single W adatom on Pt(111) with both in-plane lattice constants reduced by 3% | transition-state theory on r2SCAN+rVV10 (remark: not checked against measurements; the program warned about an electronic state; the prefactor is assumed, and may be tenfold off) | adatom hop rate per path along the easy diffusion direction at 25 °C 9.3e+09 s⁻¹ | adatom hop rate per path along the easy diffusion direction at 100 °C 4.3e+10 s⁻¹ | adatom hop rate per path along the easy diffusion direction at 250 °C 2.7e+11 s⁻¹
a single V adatom on Ir(100) | transition-state theory on r2SCAN+rVV10 (remark: this method missed its lab check on barriers) | adatom hop rate per path along the easy diffusion direction at 25 °C 5.3e-06 s⁻¹ | adatom hop rate per path along the easy diffusion direction at 100 °C 0.022 s⁻¹ | adatom hop rate per path along the easy diffusion direction at 250 °C 300 s⁻¹ | adatom hop rate per path along the easy diffusion direction at 400 °C 58000 s⁻¹
a single Co adatom on Mo(110) with Ir in a quarter of its top layer | transition-state theory on r2SCAN+rVV10 (remark: not checked against measurements; the added element's arrangement is assumed) | adatom hop rate per path along the easy diffusion direction at 25 °C 8.0 s⁻¹ | adatom hop rate per path along the easy diffusion direction at 100 °C 1900 s⁻¹ | adatom hop rate per path along the easy diffusion direction at 250 °C 960000 s⁻¹ | adatom hop rate per path along the easy diffusion direction at 400 °C 3e+07 s⁻¹
magnesium adatom on silver (111) | transition-state theory on PBEsol with r2SCAN+rVV10's prefactor (remark: the same calculation in r2SCAN+rVV10 missed its lab check on barriers; only a scale, as the barrier is under 3 kT) | adatom hop rate per path along the easy diffusion direction at 25 °C 3.9e+11 s⁻¹ | adatom hop rate per path along the easy diffusion direction at 100 °C 5.4e+11 s⁻¹ | adatom hop rate per path along the easy diffusion direction at 250 °C 7.9e+11 s⁻¹ | adatom hop rate per path along the easy diffusion direction at 400 °C 9.7e+11 s⁻¹
isolated Sb adatom on the bare InAs(110) surface | transition-state theory on HSE06//r2SCAN+rVV10 with r2SCAN+rVV10's prefactor (remark: the same calculation in r2SCAN+rVV10 missed its lab check on barriers; the prefactor is assumed, and may be tenfold off) | adatom hop rate per path along the easy diffusion direction at 25 °C 6.7e+06 s⁻¹ | adatom hop rate per path along the easy diffusion direction at 100 °C 9.1e+07 s⁻¹ | adatom hop rate per path along the easy diffusion direction at 250 °C 1.8e+09 s⁻¹ | adatom hop rate per path along the easy diffusion direction at 400 °C 9.3e+09 s⁻¹
a single Al adatom on Cu(110) | transition-state theory on PBEsol with r2SCAN+rVV10's prefactor (remark: the same calculation in r2SCAN+rVV10 missed its lab check on barriers) | adatom hop rate per path along the easy diffusion direction at 25 °C 4.3e+08 s⁻¹ | adatom hop rate per path along the easy diffusion direction at 100 °C 2.6e+09 s⁻¹ | adatom hop rate per path along the easy diffusion direction at 250 °C 2.1e+10 s⁻¹ | adatom hop rate per path along the easy diffusion direction at 400 °C 6.5e+10 s⁻¹
titanium adatom on rhodium (110) | transition-state theory on PBEsol (remark: the same calculation in r2SCAN+rVV10 missed its lab check on barriers; the adatom is metastable, as it's lower once it enters or rearranges the surface) | adatom hop rate per path along the easy diffusion direction at 25 °C 5.6e+10 s⁻¹
isolated B adatom on the clean, Ti-terminated TiN(111) surface | transition-state theory on rev-vdW-DF2 (remark: the same calculation in r2SCAN+rVV10 missed its lab check on barriers; the program warned about an electronic state) | adatom hop rate per path along the easy diffusion direction at 25 °C 0.69 s⁻¹ | adatom hop rate per path along the easy diffusion direction at 100 °C 310 s⁻¹ | adatom hop rate per path along the easy diffusion direction at 250 °C 340000 s⁻¹ | adatom hop rate per path along the easy diffusion direction at 400 °C 1.7e+07 s⁻¹
adsorbed Ni monomer on Ru(0001) stretched biaxially by 3% | transition-state theory on r2SCAN+rVV10 (remark: not checked against measurements) | adatom hop rate per path along the easy diffusion direction at 25 °C 2.5e+06 s⁻¹ | adatom hop rate per path along the easy diffusion direction at 100 °C 4.5e+07 s⁻¹ | adatom hop rate per path along the easy diffusion direction at 250 °C 1.2e+09 s⁻¹ | adatom hop rate per path along the easy diffusion direction at 400 °C 7.2e+09 s⁻¹